DFT results

1. Ge (Fd-3m), lattice Ge atom given an initial recoil energy, 144-atom simulation box at 0 K, 4 bonded Ge neighbours, knock-on along [0.69 1 -0.38] at 54° to the direction towards one of them, Ge atom 4.5 Å forward along the recoil axis and 1.3 Å off it: r2SCAN molecular dynamics (remark: not checked against measurements; may depend on the cell's size, as an interstitial ended nearer an image of its vacancy) stored defect energy after relaxation (27.1 eV PKA) 6.22 eV
2. Si3N4(0001) (β phase, NH2: 6.0 nm⁻², NH: 6.0 nm⁻²), Zr atom (in C6H18N3Zr; bonded to 3 N, and to 2 N of the surface) of the adsorbed product of the step N-H* + Zr(NMe2)4 → N-Zr(NMe2)3* + HNMe2, coverage 0.67 × 10¹⁴ cm⁻²: PBEsol ΔSCF on r2SCAN+rVV10 geometries (remark: not checked against measurements; the product may have lower forms; less sure for a transition metal in a compound) core-level Zr 3d5/2 binding-energy shift (relative to Zr bonded to 4 N in gaseous Zr(NMe2)4) -1.07 eV
3. anatase TiO2, zirconium-for-titanium substitution: r²SCAN net atomic charge of Zr from Bader analysis, defect charge state 0 2.68 e
4. SiH3SiH2SiH2* dissociation into SiH3SiH2* and SiH2* on the Co/Si-terminated CoSi(100) surface: RPBE//rev-vdW-DF2 (remark: not checked against measurements; an adsorbate has partly split) reaction energy for separately adsorbed reactants and products 0.05 eV
5. gas-phase EI fragmentation pathway OCH2CF3 + e⁻ → [CF3]⁺ + HCHO + 2e⁻, parent molecule: 2,2,2-trifluoroethoxyl radical: PBE0-D3(BJ)//ωB97X-D3(BJ) (remark: not checked against measurements) thermochemical onset at 0 K 10.01 eV
6. α-Al2O3 (R-3c), aluminum self-interstitial, charge +2, spin 1/2, about C3 symmetry, nucleus: Al with 6 O at 1.91 to 1.99 Å and 1 Al at 2.25 Å, part of the defect, 2.25 Å from the atom with the most spin: HSE (remark: this charge is never the stable one) ²⁷Al quadrupolar coupling constant -12.7 MHz, EFG asymmetry parameter η 0.00, net spin within the atom's Voronoi cell 0.198 electrons, atomic s spin population ρ_s (PAW sphere) 0.061 electrons, p-orbital spin population in the atom's PAW sphere 0.059 electrons, d-projected spin magnetization within the atom's PAW sphere 0.027 electrons
7. clean amorphous InGaZnO4, surface Ga atom (bonded to 4 O, and to S of the adsorbate; 1.7 Å below the adsorbate-free surface's top heavy atom) beside intact adsorbed EtSH, coverage 0.86 × 10¹⁴ cm⁻²: HSE06 ΔSCF on r2SCAN+rVV10 geometries (remark: its lab check passed, but had no case like this; one small patch, and a learned potential made the glass; at best metastable, as a reacted form is lower) E_B(Ga 2p3/2) − E_B(substrate Ga 2p3/2) -0.22 eV
8. HfO2 on SiO2 (both amorphous), added F atom (bonded to 1 Si at 1.63 Å and 1 Hf at 2.33 Å with an angle of 125°; 0.1 Å into the amorphous HfO2 from the interface) at an O vacancy with added F (charge +1; 0.1 Å into the amorphous HfO2 from the interface) in a stack: HSE (remark: one small model of the interface) ground-state F partial charge from intrinsic atomic orbitals -0.49 e
9. tantalum at the coincidence-lattice interface of rhodium (111) with the oxygen-terminated (0001) face of α-quartz SiO2, Rh-site substitutional solute 1.0 Å off the interface plane, 1 solute per 0.81 nm², 13:4 surface-cell ratio, 13.9° in-plane rotation, SiO2 under -1.5% and -1.5% strain: r²SCAN (remark: not checked against measurements; an idealized interface, with no sites tried inside the SiO2) ΔE_seg (bulk Rh substitutional reference, negative = exothermic segregation) -1.11 eV
10. O-deficient t-HfO2 (P42/nmc) with 1.56% of O sites vacant and uncompensated, Hf32O63 supercell in its lowest-energy orientation, clamped to the 0% biaxially strained (111) plane of the polar phase: r²SCAN (remark: the same calculation in r2SCAN+rVV10 missed its lab check) relative energy (polar Pca2_1 film = 0) 79.4 meV per formula unit
11. the first transition state in the aqueous cleavage of the Si-O bond of Si(CH3)3-OSiH3 (a cluster model of a low-k organosilicate) by NH3, 3 further explicit waters, etchant at 1 mol/L, associative path; at this point: Si-N forms: ωB97M-V/SMD//B3LYP-D4 Si–O(leaving group) Wiberg bond index 0.59, q_IAO(central Si) 1.51 e, intrinsic atomic orbital (IAO) charge of the departing oxygen -0.99 e, Wiberg bond order (WBO) of the forming silicon–nitrogen bond 0.12
12. formation of Al(C2H5)2* and N(CH3)2* from Al(N(CH3)2)(C2H5)2* on the Al3Ta(110) surface terminated by aluminum: harmonic transition-state theory on RPBE//rev-vdW-DF2 log₁₀ of the forward rate constant k_f (s⁻¹) at 200 °C 6.1, log₁₀ of the forward rate constant k_f (s⁻¹) at 300 °C 7.4, log₁₀ of the forward rate constant k_f (s⁻¹) at 400 °C 8.3, log10 of the reverse reaction rate per site in s⁻¹ at unit coverages and 300 °C 5.8, base-10 logarithm of the reactive sticking coefficient at 300 °C -8.3